DFT results

InGaZnO$_{4}$ (amorphous), Zn atom (bonded to 4 O; 3.77 Å from the defect) at interstitial H (charge +1; as a hydroxyl; nearest metals Ga at 2.4 Å, In at 2.5 Å, In at 2.7 Å, In at 2.9 Å and In at 3.0 Å) | DFT (r2SCAN) (remark: such values missed their lab check; a learned potential made the glass; the sign means little, as η is near 1) | ⁶⁷Zn quadrupole coupling constant (C_Q) -42.7 MHz | electric field gradient asymmetry parameter 0.91
a-InGaZnO (In:Ga:Zn = 1:3:2), Zn atom (bonded to 5 O at 1.88 to 2.13 Å), pristine structure from quench run 4 | HSE06 on r2SCAN geometries (remark: such values missed their lab check; a learned potential made the glass) | ⁶⁷Zn quadrupole coupling constant (C_Q) -17.3 MHz